crystal  system  method  remark  isotropic ¹⁷O hyperfine coupling [MHz]  principal ¹⁷O hyperfine value (smallest in size) [MHz]  principal ¹⁷O hyperfine value (middle in size) [MHz]  principal ¹⁷O hyperfine value (largest in size) [MHz]
non-crystalline In–Ga–Zn oxide with [In]:[Ga]:[Zn] = 1:3:6  O atom (neighbours Zn at 1.97 Å (which has 4 O), Zn at 1.98 Å (3 O), Zn at 2.03 Å (4 O), In at 2.14 Å (3 O); 3.14 Å from the defect) at an O vacancy holding one H (charge 0; as H on metal; the missing O was bonded to 4 Zn; nearest metals Zn at 1.8 Å, Zn at 2.2 Å, Zn at 2.8 Å, Zn at 2.9 Å and In at 3.4 Å)  DFT (r2SCAN)  not checked against measurements; a learned potential made the glass; it may ionize in a larger cell; this form is never the stable one in HSE06  -123  -107  -107  -154
non-crystalline In–Ga–Zn oxide with [In]:[Ga]:[Zn] = 2:1:3  O atom (neighbours Zn at 1.96 Å (which has 3 O), Zn at 2.01 Å (4 O), In at 2.21 Å (5 O), In at 2.23 Å (5 O); 3.14 Å from the defect) at an O vacancy with one H 3.5 Å away (charge 0; as H on metal; the missing O was bonded to 1 Ga and 3 Zn; the metals nearest to the vacant site are Zn at 1.6 Å, Zn at 2.0 Å, Zn at 2.0 Å, Zn at 2.2 Å and Zn at 3.2 Å)  LAK on r2SCAN geometries  not checked against measurements; a learned potential made the glass; this form is never the stable one in HSE06  -44.9  -35.8  -36.2  -62.6
amorphous InGaZnO4 of low density (5.53 g/cm³)  O atom (neighbours In at 2.07 Å (which has 4 O), In at 2.13 Å (5 O), In at 2.13 Å (5 O); 2.58 Å from the defect) at an O vacancy with one H 3.2 Å away (charge 0; as H on metal; the missing O was bonded to 3 In and 1 Ga; the metals nearest to the vacant site are In at 1.9 Å, Zn at 2.1 Å, In at 2.3 Å, Ga at 3.0 Å and Ga at 3.5 Å)  LAK on r2SCAN geometries  not checked against measurements; a learned potential made the glass; this form is never the stable one in HSE06  -94.0  -84.0  -84.0  -114
amorphous Ga-Zn-O with Ga:Zn = 5:1  O atom (neighbours Ga at 1.78 Å (which has 4 O), Ga at 1.82 Å (4 O); 2.51 Å from the defect) at an O vacancy with two H 3.8 and 4.0 Å away (charge +1; as unbonded H and H on metal; the missing O was bonded to 3 Ga; the metals nearest to the vacant site are Ga at 1.7 Å, Ga at 2.1 Å, Ga at 2.5 Å, Ga at 3.0 Å and Ga at 3.4 Å)  DFT (r2SCAN)  a learned potential made the glass; this form is never the stable one in HSE06  -10.5  2.7  3.3  -37.6
amorphous Ga-Zn oxide (Ga:Zn = 1:2)  O atom (neighbours Zn at 1.92 Å (which has 3 O), Zn at 1.93 Å (4 O), Zn at 1.95 Å (4 O), Zn at 2.08 Å (5 O); 3.52 Å from the defect) at an O vacancy holding one H (charge 0; as H on metal; the missing O was bonded to 1 Ga and 3 Zn; nearest metals Zn at 1.7 Å, Zn at 2.0 Å, Zn at 2.1 Å, Ga at 2.2 Å and Zn at 3.3 Å)  DFT (r2SCAN)  not checked against measurements; a learned potential made the glass; this form is never the stable one in HSE06  -50.3  -40.7  -40.9  -69.2
non-crystalline In–Ga–Zn oxide with [In]:[Ga]:[Zn] = 2:1:2  O atom (neighbours In at 2.12 Å (which has 5 O), In at 2.13 Å (5 O), In at 2.27 Å (4 O); 4.45 Å from the defect) at an O vacancy holding one H (charge 0; as H on metal; the missing O was bonded to 1 In and 3 Zn; nearest metals Zn at 1.8 Å, Zn at 2.3 Å, Zn at 2.3 Å, In at 3.1 Å and Zn at 3.6 Å)  HSE06 on r2SCAN geometries  not checked against measurements; a learned potential made the glass; this form is never the stable one in HSE06  -66.3  -53.3  -53.4  -92.1
amorphous In-Ga-O with In:Ga = 1:2  O atom (neighbours Ga at 1.87 Å (which has 4 O), Ga at 1.89 Å (3 O), Ga at 1.92 Å (5 O); 3.05 Å from the defect) at an O vacancy with one H 2.5 Å away (charge 0; as H on metal; the missing O was bonded to 1 In and 3 Ga; the metals nearest to the vacant site are Ga at 1.8 Å, Ga at 2.0 Å, Ga at 2.3 Å, In at 2.6 Å and Ga at 3.2 Å)  LAK on r2SCAN geometries  not checked against measurements; a learned potential made the glass; this form is never the stable one in HSE06  -43.1  -34.7  -34.9  -59.6
amorphous In-Zn oxide (In:Zn = 1:3)  O atom (neighbours Zn at 1.98 Å (which has 4 O), Zn at 2.05 Å (4 O), In at 2.09 Å (4 O), In at 2.25 Å (6 O); 1.72 Å from the defect) at an O vacancy holding one H (charge 0; as H on metal; the missing O was bonded to 2 In and 2 Zn; nearest metals In at 2.0 Å, Zn at 2.1 Å, Zn at 2.3 Å, In at 2.6 Å and Zn at 2.7 Å)  LAK on r2SCAN geometries  not checked against measurements; a learned potential made the glass; it may ionize in a larger cell; this form is never the stable one in HSE06  -64.9  -54.9  -55.4  -84.5